Calculated properties

rev-vdW-DF2 predicts that the reaction Cu(P(CH3)3)(acac)(g) + 2 Al(CH3)3(g) → CuAl(s) + Al(acac)(CH3)2(g) + P(CH3)3(g) + 4 CH3(g) (acac: acetylacetonate) (remark: this method missed its lab check, putting depositions too far uphill) has a ΔE_rxn (electronic) of 4.39 eV, a reaction free energy at 200 °C with each gas at 1 bar of 2.31 eV, a reaction free energy at 300 °C with each gas at 1 bar of 1.95 eV and a reaction free energy at 400 °C with each gas at 1 bar of 1.60 eV.
LAK on r²SCAN geometries predicts that a Ga atom (neighbours O at 1.81, 1.87, 1.90 and 1.97 Å; H at 1.78 Å; nearest metal Ga at 2.66 Å; 1.78 Å from the defect) at an O vacancy holding one H (charge 0; as H on metal; the missing O was bonded to 3 Ga; nearest metals Ga at 1.6 Å, Ga at 1.7 Å, Ga at 2.3 Å, Ga at 3.3 Å and Ga at 3.4 Å) in amorphous Ga-Zn oxide (Ga:Zn = 5:1) (remark: a learned potential made the glass; this form is never the stable one in HSE06) has a s contribution to the local spin moment in the PAW sphere of 0.014 electrons, a p component of the local spin magnetization in the PAW sphere of 0.028 electrons and a d-orbital spin population in the atom's PAW sphere of 0.016 electrons.
PBEsol with a finer k-mesh on r²SCAN+rVV10 geometries predicts that an orthorhombic (Pca2_1) Hf0.5Zr0.5O2(001) ferroelectric capacitor with Ti-terminated TiN(111) electrodes at zero bias (8 cation planes thick, ordered alloy, rock-salt TiN strained to fit the film, abrupt single-domain model, polarization counted from cubic fluorite, polarized from bottom to top, with one O vacancy between cation planes 5 and 6 from the bottom, on a site that is threefold in the bulk, one per 79 Å², neutral cell) (remark: not checked against measurements; the film became distorted at an interface) has a defect formation energy of the vacancy (chemical potential from O2 at 0 K, no correction applied) of 6.24 eV.
DFT (r2SCAN) predicts that substitutional hydrogen on an oxygen site, H_O, in amorphous indium tin zinc oxide (In:Sn:Zn = 1:1:1) (H bound to Sn/In at 1.85/2.01 Å, q = +1, no O closer to H than the one at 2.52 Å) (remark: a learned potential made the glass; this method's wavenumbers just missed their lab check) has a highest harmonic vibrational frequency of H of 1606 1/cm and a Q_B(H) of -0.50 e.